First-principles data

Mo4Cr3WMn4Si4 (space group P-43m, no. 215)
functional: DFT (PBEsol)
cell volume per atom: 12.4 A^3/atom

LaPdSn2 (space group Cmcm)
functional: DFT (r2SCAN)
formation energy per atom: -0.85 eV atom⁻¹

CoPtSn8 (space group C222, no. 21)
functional: DFT (PBEsol)
density of states within about 0.2 eV of the Fermi energy: 0.435 states/eV per atom

Ti5Al2C3 (space group R-3m), -2% biaxial strain in the (11-20) plane
functional: SevenNet-l3i5 (machine-learned potential)
E_strain: 9.866 meV per atom
half-trace of the in-plane stress tensor (compression negative): -6.024 GPa